Calculated properties

- monoclinic MoIr3Pt2 (space group C2/m, No. 12): GGA-PBEsol lowest optical phonon at the zone centre (negative if imaginary) 88.91 cm⁻¹
- Ag2CoGeSe4 (space group Pmn21): SevenNet-0 (machine-learned potential) (remark: not the ground state) lowest optical phonon at the zone centre (negative if imaginary) 32.87 cm⁻¹